Formula	Symmetry	Case	Functional	Remark	Result	observed
monoclinic TiCoNi4Al4(010)	No. 8	8.1 Å thick film	HISS	doubtful: it includes the strain energy of another functional's geometry	surface energy 1.9 J/m²	-
Ru4Ir5	I4/mmm	-	HSE06	-	computed band gap 0.0 eV	-
hexagonal YbCd2	No. 194	-	HSE06	doubtful: it includes the strain energy of another functional's geometry	formation energy -0.3 eV per atom	-
tetragonal BaRhIrSn2	No. 119	-	PET-OMat-S (machine-learned potential)	-	bulk modulus 58 GPa	-
tetragonal Co2NiCu(100)	No. 119	5.3 Å thick film	r2SCAN	doubtful	spin polarisation near the Fermi level -61.62 %	-
trigonal TiSi2NbC4	No. 156	Nb_Ti[0] defect, 32-atom host supercell, chemical potentials taken from the elemental phases	r2SCAN	-	formation energy 1.0 eV	-
monoclinic Ta2CoSi2(100)	No. 12	4.2 Å thick film	HSE06	doubtful: it includes the strain energy of another functional's geometry	surface energy 2.7 J/m²	-
monoclinic Sr2H3B5O11	No. 5	F_O defect (site 6 of 6), 1 in every 22 substituted	r²SCAN+rVV10	doubtful: the result may have an error that comes from the set-up or the analysis	largest spin moment on one atom 0.045 μB	-
tetragonal In2S3	No. 141	Se_S defect (site 1 of 3), 1 in every 24 substituted	HSE06	doubtful: it includes the strain energy of another functional's geometry	substitution energy 0.2 eV	-
hexagonal ZrMn6Ge6(10-11)	No. 191	3.8 Å thick film	PBEsol	-	surface energy 1.9 J/m²	-
tetragonal PtNi3Al4(100)	No. 139	8.2 Å thick film	HISS	-	density of states within about 0.2 eV of the Fermi level 0.287 states/eV per atom	-
In3TaO4	Imm2	-	PBEsol	-	volume 18 Å³ per atom	-
Fe3Co4	R-3m	Mn substituting for Co (site 2 of 2), 1 in 16	PBEsol	-	density of states within about 0.4 eV of the Fermi level 0.910 states/eV per atom; spin polarisation near the Fermi level -42.65 %; net spin moment of the cell 59.31 μB; largest spin moment on one atom 2.732 μB	-
tetragonal Hg5S2Se2Te(100)	No. 119	8.7 Å thick film	r2SCAN	-	surface energy 0.2 J/m²	-
orthorhombic Sc5AlN6	No. 65	-	HSE06	-	computed band gap 1.2 eV	-
orthorhombic PtPd5GeSi2(010)	No. 38	22.3 Å thick film	PBEsol	-	surface energy 1.7 J/m²	-
tetragonal U3Si	-	-	r²SCAN+D3(BJ)-ATM	-	computed band gap 0.0 eV	band gap 0 eV (metallic, no gap)
tetragonal ordered Hg0.2Zn0.8Te	No. 119	-	r2SCAN	-	hole mass (harmonic mean over directions) 0.201 m_e	-
trigonal Cd6S4SeTe	No. 156	V_Cd[0] defect (site 4 of 6), calculated in a cell of 36 atoms	HSE06	-	computed widest gap near the Fermi level 0.969 eV; computed gap between filled and empty levels 0.000 eV	-
In3BiTe4	I4/mmm	neutral Bi vacancy, 32-atom cell, from the pure elements	r²SCAN+SOC	doubtful: it includes the strain energy of another functional's geometry	formation energy -0.1 eV	-
hexagonal Sr3IrN3	No. 176	V_Sr[0] defect, 28-atom host supercell, chemical potentials taken from the elemental phases	MACE-MPA-0 (machine-learned potential)	-	formation energy 1.9 eV	-
fergusonite YVO4	-	Nb_Y defect, 1 in every 4 substituted	PBEsol	doubtful: it relaxed to a cell whose proportions differ from the given one's by over 8%	net spin moment of the cell 2 μB; largest spin moment on one atom 0.456 μB	-
Al7As5Sb2	R3m	In substituting for Al (site 7 of 7), 1 in 21	PBEsol	-	computed gap between filled and empty levels 0.484 eV	-
Ir3PtGa4	P4/mmm	-	r²SCAN+SOC	-	computed band gap 0.0 eV	-
Au2CuZn4	R-3m	(0001) surface, 6.8 Å film	HSE06	-	computed band gap 0.0 eV	-
monoclinic ordered Mg0.5Hg0.5S(010)	No. 8	6.2 Å thick film	r2SCAN	-	ionization energy 6.1 eV	-
tetragonal Fe3CoNi12	No. 123	-	EAM (force field)	-	elastic constant C44 117.8 GPa; Poisson's ratio (Hill average) 0.308	-
ordered Zr0.5Ti0.5I2	-	isolated sheet	N12	-	computed widest gap near the Fermi level 0.284 eV; computed gap between filled and empty levels 0.284 eV	-
tetragonal Cu2PS4(101)	No. 121	13.8 Å thick film	HSE06	doubtful: it includes the strain energy of another functional's geometry	surface energy 0.2 J/m²	-
trigonal GaAlNP	No. 156	-	r2SCAN	doubtful: it includes the strain energy of another functional's geometry	formation energy -0.5 eV per atom	-
tetragonal VPt4	No. 87	-	r²SCAN+SOC	doubtful: it includes the strain energy of another functional's geometry	formation energy -0.4 eV per atom	-
cubic NiAg7Al8	No. 221	-	LDA	-	volume 15 Å³ per atom	-